Calculated properties

crystal	case	functional	remark	quadrupole coupling C_Q of ¹⁷O [MHz]	field-gradient asymmetry η
amorphous InGaZnO4	O atom (neighbours Ga at 1.89 Å (which has 4 O), Zn at 1.96 Å (5 O), In at 2.14 Å (4 O), Zn at 2.16 Å (5 O); 2.71 Å from the defect) at interstitial H (charge -1; as H on metal; nearest metals Zn at 1.8 Å, In at 2.0 Å, Ga at 2.8 Å, Ga at 3.1 Å and In at 3.2 Å)	HSE06 on r2SCAN geometries	such values missed their lab check; a learned potential made the glass; usually not the lowest form at this charge	-3.98	0.53